{"compound": "diffusion of Ti along the coincidence interface between Cu(111) and N-terminated TiN(111)", "system": "periodic interface cell with 4:3 surface cells, 30° between the lattices, TiN strain -2.4% × -2.4%", "method": "DFT-PBEsol", "remark": "the same calculation in r2SCAN missed its lab check; an idealized interface", "energy of the segregated solute minus that at its most stable site in bulk Cu [eV]": -2.75}
{"compound": "S diffusion along the Σ11 (332)[1-10] symmetric tilt grain boundary in fcc Cu", "method": "DFT (r2SCAN)", "remark": "this method missed its lab check", "energy of the segregated solute minus that at its most stable site in bulk Cu [eV]": -0.68}
{"compound": "Ru diffusion along the coincidence interface of Cu(111) with Ru(0001)", "system": "CSL-type match of 13:12 surface cells, in-plane rotation 16.1°, Ru strain -2.7% and -2.7%", "method": "DFT (r2SCAN)", "remark": "this method missed its lab check; an idealized interface", "energy of the segregated solute minus that at its most stable site in bulk Cu [eV]": -0.41}
{"compound": "diffusion of Ge along the Cu(111)–TaN(0001) coincidence boundary, with N-terminated WC-type TaN", "system": "periodic interface cell with 4:3 surface cells, 30° between the lattices, TaN strain -0.6% × -0.6%", "method": "DFT (r2SCAN)", "remark": "this method missed its lab check; an idealized interface", "energy of the segregated solute minus that at its most stable site in bulk Cu [eV]": -0.02}
{"compound": "Co diffusion along the coincident-site Cu(111)/SiO₂(0001) heterointerface (O-terminated α-quartz SiO₂)", "system": "periodic interface cell with 4:1 surface cells, 0° between the lattices, SiO₂ strain 2.8% × 2.8%", "method": "RPBE", "remark": "the same calculation in r2SCAN missed its lab check; an idealized interface", "energy of the segregated solute minus that at its most stable site in bulk Cu [eV]": -0.20}
{"compound": "S diffusion along the coincidence interface of Cu(111) with two sheets of 2H-MoS2", "system": "periodic interface cell with 19:12 surface cells, 6.6° between the lattices, MoS₂ strain -0.2% × -0.2%", "method": "rev-vdW-DF2", "remark": "the same calculation in r2SCAN missed its lab check; an idealized interface", "energy of the segregated solute minus that at its most stable site in bulk Cu [eV]": -0.87}
{"compound": "Ag diffusion along the coincidence interface of Cu(111) with two sheets of graphene", "system": "12 surface cells on 13 of graphene, rotated 16.1°, with graphene strained by -1.5% and -1.5%", "method": "rev-vdW-DF2", "remark": "the same calculation in r2SCAN missed its lab check; an idealized interface", "energy of the segregated solute minus that at its most stable site in bulk Cu [eV]": -0.46}
{"compound": "Mn diffusion along the coincidence interface of Cu(111) with C-terminated 3C-SiC(-1-1-1)", "system": "periodic interface cell with 13:9 surface cells, 13.9° between the lattices, SiC strain -1.4% × -1.4%", "method": "DFT (r2SCAN)", "remark": "this method missed its lab check; an idealized interface", "energy of the segregated solute minus that at its most stable site in bulk Cu [eV]": -0.72}